DFT results

ScNiAs in Pnma / r²SCAN+rVV10 / density 6.59 g/cm³ / energy above competing phases -37 meV/atom / cohesive energy 5.17 eV/atom / states at Fermi level 0.05 per eV per atom
Al4As2Se3 in Fdd2 / r²SCAN+rVV10 / density 3.82 g/cm³ / energy above competing phases 6 meV/atom / cohesive energy 4.06 eV/atom
Tc₂O₃ (technetium sesquioxide) in R3̄c / r2SCAN meta-GGA / density 7.93 g/cm³ / cohesive energy 5.54 eV/atom / states at Fermi level 0.585 per eV per atom
Pa₂NiC₂ in I4/mmm / r2SCAN meta-GGA / density 11.79 g/cm³ / energy above competing phases -47 meV/atom / cohesive energy 7.08 eV/atom / states at Fermi level 0.46 per eV per atom
KNaRuO₄ in Pna2₁ / r2SCAN meta-GGA / density 3.79 g/cm³ / energy above competing phases 18 meV/atom / cohesive energy 4.26 eV/atom
PbTiO2 in P2/c / r²SCAN+U+rVV10 / density 7.77 g/cm³ / energy above competing phases 49 meV/atom / states at Fermi level 0.14 per eV per atom
Co₁₃Ga₃ in Amm2 / r2SCAN meta-GGA / density 8.92 g/cm³ / energy above competing phases 49 meV/atom / cohesive energy 4.39 eV/atom / states at Fermi level 0.46 per eV per atom
LiFe₂N₂ in P4̄m2 / r2SCAN meta-GGA / density 4.89 g/cm³ / cohesive energy 4.19 eV/atom
TiRuS₃ in Pc / r²SCAN+rVV10 / density 4.87 g/cm³ / energy above competing phases 19 meV/atom / cohesive energy 5.32 eV/atom
TaOsC in P3m1 / r2SCAN meta-GGA / density 16.44 g/cm³ / energy above competing phases 526 meV/atom / cohesive energy 7.83 eV/atom / states at Fermi level 0.75 per eV per atom
Li₂RhGeO₆ in Pnn2 / r2SCAN meta-GGA / density 4.86 g/cm³ / energy above competing phases 150 meV/atom / cohesive energy 4.37 eV/atom
NiBe₂ in Cmcm / r2SCAN meta-GGA / density 5.02 g/cm³ / energy above competing phases 7 meV/atom / cohesive energy 4.42 eV/atom / states at Fermi level 0.24 per eV per atom
FeSi3 in Pm-3m / r2SCAN meta-GGA / density 4.40 g/cm³ / energy above competing phases 152 meV/atom / cohesive energy 4.73 eV/atom / states at Fermi level 0.22 per eV per atom
MnIrPt in P4mm / r2SCAN meta-GGA / density 17.11 g/cm³ / energy above competing phases 102 meV/atom / cohesive energy 5.75 eV/atom / states at Fermi level 0.75 per eV per atom
CaZn₂O₃ in Pmn2₁ / r2SCAN meta-GGA / density 4.76 g/cm³ / energy above competing phases 52 meV/atom / cohesive energy 4.37 eV/atom
TiRu₂P₃ in P2₁/c / r²SCAN+rVV10 / density 6.86 g/cm³ / energy above competing phases 43 meV/atom / cohesive energy 5.69 eV/atom / states at Fermi level 0.36 per eV per atom